We ran LDA on GeO₈Ti₂Zr (Cm, No. 8) and found that its calculated band gap is 2.53 eV. We ran M06-SX on MoSSe₃Te₂W₂ (P1, No. 1) (Cm ordering, 17% unlike pairs) and found that its calculated band gap is 1.61 eV. When CH4N2Se (P21/c) (on the lattice of CH4N2S) is calculated with HSE06+D3, the calculated band gap is 4.85 eV. When AlAs₆In₆P (R3m, No. 160) (-3% biaxial strain in (0001), no Poisson relaxation) is calculated with SCAN+rVV10, the calculated band gap is 0.39 eV. When Fe4TiSi3 (P4/mmm) (+1% biaxial strain in the (001) plane) is calculated with LDA, the calculated band gap is 0.00 eV. We ran HSE06+D3 on C₁₆H₁₀ZnN₄O₂ (P-1, No. 2) (-2.4% uniaxial strain parallel to [100]) and found that its calculated band gap is 3.45 eV. We ran GW (G0W0@HSE06) on ordered Mg₀.₅Cd₀.₅S (P3m1, No. 156) (in the MgZnS₂ lattice) and found that its calculated band gap is 4.09 eV. We ran PBEsol+SOC on Cl₂Fe₂O₄Sr₃ (I4/mmm, No. 139) and found that its calculated band gap is 0.00 eV.